First-principles data

At the rev-vdW-DF2//r²SCAN+rVV10 level, the reaction Mo(cht)(CO)3 → C10H7MoO3* + H* (by C-H scission; Mo(cht)(CO)3 = tricarbonyl(cycloheptatriene)molybdenum) at a full inhibitor layer of butanal (bound by butanal → C4H7O* + ½ H2; 4.0 per nm²), less one molecule per cell, on clean W(110) (cell footprint 1.48 nm²) (remark: not checked against measurements; no path to this product was searched; the inhibitors move aside, over an unknown barrier) shows a ΔE$_{rxn}$ (separated reactants → adsorbed products) of -0.98 eV. According to r²SCAN+rVV10, the reaction [C6H6N]* + GaCl3 → Cl* + [C6H6N]GaCl2 at a full inhibitor layer of aniline (bound by aniline + OH* → C6H6N* + H2O; 4.5 per nm²) on amorphous Al2O3 with 7.2 OH per nm² (1.11 nm² cell) (remark: an unconfirmed saddle; one patch of a glass that a learned potential made; the slab has a lower form) has a Ga–N distance between the reacting atoms in the transition state of 2.73 angstrom, a Cl–Al distance between the reacting atoms in the transition state of 3.19 angstrom, a Ga–Cl distance between the reacting atoms in the transition state of 2.29 angstrom and a N–Al distance between the reacting atoms in the transition state of 1.85 angstrom. According to transition-state theory on rev-vdW-DF2//r²SCAN+rVV10, tricarbonyl(trimethylenemethane)ruthenium adsorbed on Si(110) at 1 ML H coverage (one H on every top-layer Si) (surface cell area 1.25 nm², p = 10 Pa) (remark: not checked against measurements) has a log₁₀ of the equilibrium fractional surface coverage of the undissociated molecule at 250 °C, reactions excluded of -10.3. According to transition-state theory on optB88-vdW//r²SCAN+rVV10, the reaction Co(CO)3(NO) → Co(CO)3* + NO* on clean Ru(0001) (surface cell area 1.01 nm², p = 10 Pa) (remark: r2SCAN+rVV10 missed its lab check on sticking probabilities; the saddle may be that of another motion) has a log10 of the rate constant from the adsorbed state in s⁻¹ at 250 °C of 8.8. At the transition-state theory on optB88-vdW//r²SCAN+rVV10 level, MoF6 adsorbed on a full inhibitor layer of acetylacetone (enol) (bound by Hacac → C5H7O2* + ½ H2; 3.3 per nm²) on clean Mo(110) (cell footprint 1.54 nm²) (remark: not checked against measurements; each molecule is taken to wait as the bound ion; the adsorbed precursor is ionized, so this holds only at about one per cell; with estimated vibrations) shows an Arrhenius activation energy E$_a$,des for desorption of the intact molecule, T = 400 °C of 1.44 eV, a log10 of the rate constant for non-dissociative desorption in s⁻¹ at 250 °C of 1.4, a log10 of the rate constant for non-dissociative desorption in s⁻¹ at 400 °C of 4.5 and a log10 of the rate constant for non-dissociative desorption in s⁻¹ at 550 °C of 6.5. At the r²SCAN+rVV10 level, the reaction [C6H4FN]H* + Hf(NMe2)4 → [C6H4FN]Hf(NMe2)3* + HNMe2 (Hf(NMe2)4 = tetrakis(dimethylamido)hafnium) at a full inhibitor layer of FC6H4NH2 (bound by FC6H4NH2 + OH* → C6H5NF* + H2O; 3.3 per nm²) on a-HfO$_2$ with an OH site density of 6.7 sites/nm² (cell footprint 1.19 nm²) (remark: an unconfirmed saddle; one patch of a glass that a learned potential made; other bonds change too) shows a d$_{short}$(H-N) of the reacting pairs at the TS of 1.22 angstrom, a longer forming-or-breaking H-N distance at the TS of 1.40 angstrom, a d$_{short}$(Hf-N) of the reacting pairs at the TS of 2.24 angstrom and a longer forming-or-breaking Hf-N distance at the TS of 3.66 angstrom. At the rev-vdW-DF2//r²SCAN+rVV10 level, the reaction Ru(dmpd)* + H2 → RuH* + Hdmpd on a-TiO$_2$:OH (4.1 per nm²) with O-Ru(dmpd)* from the O-H* + Ru(dmpd)2 → O-Ru(dmpd)* + Hdmpd step (cell footprint 1.46 nm²) (remark: not checked against measurements; one patch of a glass that a learned potential made; the precursor's own reaction is doubtful) shows an activation barrier relative to the adsorbed state of 0.30 eV, a transition-state energy referenced to the reactants at infinite separation of -0.07 eV, a ΔE$_{rxn}$ (separated reactants → adsorbed products) of -0.31 eV, an E(separated products) − E(separated reactants) of 2.97 eV and a desorption energy of the gaseous by-product of 3.28 eV. According to transition-state theory on HSE06-D3(BJ)//r²SCAN+rVV10, methoxo(methyl)bis(methylcyclopentadienyl)hafnium adsorbed on α-cristobalite SiO$_2$(101) surface with 4.9 Cl atoms per nm² (cell footprint 1.63 nm²) (remark: not checked against measurements) has a log10 of the rate constant for non-dissociative desorption in s⁻¹ at 150 °C of 10.6, a log10 of the rate constant for non-dissociative desorption in s⁻¹ at 250 °C of 12.1 and a log10 of the rate constant for non-dissociative desorption in s⁻¹ at 350 °C of 13.1. At the rev-vdW-DF2//r²SCAN+rVV10 level, bis(acetylacetonato)dicarbonylruthenium adsorbed on bare Co(0001) (1.47 nm² cell) (remark: this method missed its lab check on desorption; crowded by its periodic images; the adsorbed molecule has a nearly broken bond) shows a molecular adsorption energy (negative if bound) of -1.78 eV. At the r²SCAN+rVV10 level, diethylzinc adsorbed on a full inhibitor layer of aniline (bound by aniline → C6H6N* + ½ H2; 4.5 per nm²) on clean TiN(100) (cell footprint 1.78 nm²) shows a nearest-neighbour distance from the molecule's Zn to inhibitor H of 2.46 angstrom, a vertical position of the precursor's Zn atom relative to the topmost non-hydrogen atom of the unperturbed layer, positive above of 2.1 angstrom and a q$_{Bader}$ of the adsorbed molecule of -0.01 e. According to r²SCAN+rVV10, the reaction Si-H* + MoF6 → Si-F* + MoHF5 on β-Si3N4(0001) with 6.0 Si-H and 6.0 NH per nm² (1.50 nm² cell) (remark: not checked against measurements) has a ΔE$_{rxn}$ (separated reactants → adsorbed products) of -0.80 eV, an E(separated products) − E(separated reactants) of -0.32 eV and a desorption energy of the gaseous by-product of 0.48 eV. At the transition-state theory on r²SCAN+rVV10 level, the reaction [C4H10O3P]H* + Ru(EtCp)2 → [C4H10O3P]Ru(EtCp)* + EtCpH (Ru(EtCp)2 = bis(ethylcyclopentadienyl)ruthenium) at a full inhibitor layer of butylphosphonic acid (bound by BuPO3H2 + OH* → PC4H10O3* + H2O; 4.5 per nm²) on hydroxylated monoclinic ZrO$_2$ ($\bar{1}$11) surface with a bridging OH density of 4.5 nm⁻² (surface cell area 1.33 nm², p = 10 Pa) (remark: not checked against measurements; the reference layer relaxed to a lower form; with estimated vibrations) shows a log10 k in s⁻¹ for the product desorption step at 250 °C of 9.6. At the r²SCAN+rVV10 level, the reaction Hf(NMe2)4 → Hf(NMe2)3* + NMe2* (Hf(NMe2)4 = tetrakis(dimethylamido)hafnium) at a full inhibitor layer of aniline (bound by aniline → C6H6N* + ½ H2; 3.9 per nm²), less one molecule per cell, on clean Cu(100) (cell footprint 1.01 nm²) shows a net Bader charge of the reacting Hf atom at the TS of 2.42 e and a net Bader charge of the reacting N atom at the TS of -1.18 e. According to transition-state theory on rev-vdW-DF2//r²SCAN+rVV10, the reaction Ge-H* + RuO4 → Ge-(RuO4·H)* on 2×1 reconstruction of the Si$_{0.5}$Ge$_{0.5}$ (100) surface terminated with one hydrogen per dimerized atom (surface cell area 1.22 nm², p = 10 Pa) (remark: this method missed its lab check on sticking probabilities; a lower, reacted state exists; one random arrangement of the alloy; with estimated vibrations) has a log10 of the rate constant from the adsorbed state in s⁻¹ at 250 °C of 11.9. According to transition-state theory on HSE06-D3(BJ)//r²SCAN+rVV10, the reaction O-H* + Hf(NMe2)4 → O-Hf(NMe2)3* + HNMe2 (Hf(NMe2)4 = tetrakis(dimethylamido)hafnium) at a full inhibitor layer of bis(dimethylamino)dimethylsilane (bound by SiMe2(NMe2)2 + H* → SiC4H12N* + C2H7N; 2.0 per nm²) on native oxide of molybdenum, modeled as amorphous MoO$_3$ with 4.1 OH per nm² (surface cell area 1.46 nm², p = 10 Pa) (remark: not checked against measurements; from a constrained structure, not a true saddle; one patch of a glass that a learned potential made; the true top may be higher; with estimated vibrations) has a log10 of the reactive sticking coefficient at 250 °C of 0.0. At the optB88-vdW//r²SCAN+rVV10 level, the reaction MoCl5 → MoCl4* + Cl* at a full inhibitor layer of trimethoxy(propyl)silane (bound by Si(nPr)(OMe)3 + H* → SiC5H13O2* + CH4O; 2.0 per nm²), less one molecule per cell, on amorphous WO$_3$ surface bearing 4.1 OH groups per square nanometer, a model of the native oxide on W metal (cell footprint 1.46 nm²) (remark: not checked against measurements; in the adsorbed product the ligand only bridges to the surface; one patch of a glass that a learned potential made) shows a ΔE$_{rxn}$ (separated reactants → adsorbed products) of -0.88 eV.